First-principles data

kesterite Cu₂ZnGeS₄ in I4̄, No. 82 was studied in r2SCAN+rVV10, where its shear modulus of elasticity equals 37 GPa and its E equals 98 GPa.

Within DFT (r2SCAN), quaternary Heusler MnCoRhSn is found to have a shear modulus of elasticity of 75 GPa and an E of 196 GPa.

VO₂(B) in C2/m, No. 12 was studied in r2SCAN+U, where its shear modulus of elasticity equals 62.8 GPa and its E equals 169 GPa.

Within r2SCAN+rVV10, NaZnAs in P4/nmm is found to have a shear modulus of elasticity of 27 GPa and an E of 67 GPa.

Ag₂InGaTe₂Se₂ in C2, No. 5 was studied in r2SCAN+rVV10, where its shear modulus of elasticity equals 14 GPa and its E equals 39 GPa.

Within DFT (r2SCAN), Ni₄Ir in I4/m, No. 87 is found to have a shear modulus of elasticity of 106 GPa and an E of 276 GPa.

Within r2SCAN+rVV10, KLiS in P4/nmm, No. 129 is found to have a shear modulus of elasticity of 19 GPa and an E of 49 GPa.

PdAu₂ in P3̄m1, No. 164 was studied in DFT (r2SCAN), where its shear modulus of elasticity equals 35 GPa and its E equals 97 GPa.